{"formula": "NiVO4", "sg": "C2/m", "case": "(001) surface, 12.0 Å film", "xc": "HSE", "remark": "doubtful: this k-mesh is coarse for a metal", "vacuum work function [eV]": 6.71}
{"formula": "Cu3Ni2Y2 (100) surface", "sg": "C2/m", "case": "8.8 Å thick film", "xc": "BEEF-vdW", "vacuum work function [eV]": 3.25}
{"formula": "AgRuScZr (110) surface", "sg": "P4mm", "case": "6.7 Å thick film", "xc": "r²SCAN", "vacuum work function [eV]": 3.93}
{"formula": "AlCoFe2 (110) surface", "sg": "F-43m", "case": "9.9 Å thick film", "xc": "optB86b-vdW", "vacuum work function [eV]": 4.93}